First-principles data

Sr2MnAs2 (space group No. 63) by GGA-PBE -> net magnetic moment μ 0.00 μB per atom
PdNi (space group No. 166) by GGA-PBEsol -> net magnetic moment μ 0.52 μB per atom
Co3Cu2 (space group C2/m), +1.6% biaxial strain in the (100) plane by GGA-PBEsol -> net magnetic moment μ 0.98 μB per atom
MnFeCoNi (space group Pmm2) by GGA-PBEsol -> net magnetic moment μ 0.00 μB per atom [lab value: MnFeCoNi (fcc, Fm-3m): saturation moment per atom = 0.19 μB (as-cast, not at 0 K)]
lithium nickel dioxide (space group No. 12) by WC -> net magnetic moment μ 0.25 μB per atom
nickel, initial structure: fcc by RPBE -> net magnetic moment μ 0.66 μB per atom [lab value: saturation moment per atom = 0.6 μB (bulk)]
Fe3Co4PtPd4 (space group No. 25), ε_biax = -2.25% in the (010) plane, all other strains zero by GGA-PBEsol -> net magnetic moment μ 1.41 μB per atom
Ni3Cu4 (space group No. 12), +0.5% strain applied along the [010] axis by GGA-PBE -> net magnetic moment μ 0.04 μB per atom
CuH4NiO4 (space group P-1) by r²SCAN+rVV10 -> net magnetic moment μ 0.30 μB per atom
MnAl3 (space group Pm-3m) by BLYP -> net magnetic moment μ 0.55 μB per atom
NaScMn4As4 (space group No. 12), (010) biaxial strain, ε = +2% by GGA-PBEsol -> net magnetic moment μ 0.73 μB per atom
Co3Fe (space group No. 221) by GGA-PBE -> net magnetic moment μ 1.88 μB per atom
Na5MnO5 (space group No. 15), in the ferromagnetic phase by r²SCAN -> net magnetic moment μ 0.18 μB per atom
Co2Pt2PdNi (space group No. 12), (001) biaxial strain, ε = +1% by LDA -> net magnetic moment μ 0.94 μB per atom
TiV3O8 (space group Cmmm) by GGA-PBE -> net magnetic moment μ 0.25 μB per atom
bcc Fe (space group Im-3m) by GGA-PBE -> net magnetic moment μ 2.17 μB per atom [lab value: saturation moment per atom = 2.18 μB (bcc, derived from saturation magnetisation)]
K2CuCl4 (space group No. 123), at the lattice parameters of K2PdCl4 by GGA-PBEsol -> net magnetic moment μ 0.14 μB per atom
fluorite-type chromium(II) hydride by GGA-PBE (remark: not the ground state) -> net magnetic moment μ 0.30 μB per atom
Sn2SbVO6 (space group No. 25) by LDA -> net magnetic moment μ 0.07 μB per atom
CsCl-type iron monoaluminide, -2% strain applied along the [001] axis by RPBE -> net magnetic moment μ 0.37 μB per atom
Sr2ZrRuO6 (space group No. 87), uniaxially strained by +1.5% along [100], zero transverse strain by LDA -> net magnetic moment μ 0.20 μB per atom
MnSi2O5 (space group C2/c), spins alternating (001) planes by PBE0 -> net magnetic moment μ 0.00 μB per atom
LaMn4Al8 (space group I4/mmm) by GGA-PBEsol -> net magnetic moment μ 0.65 μB per atom
CuCoNi (space group No. 107) by GGA-PBEsol -> net magnetic moment μ 0.71 μB per atom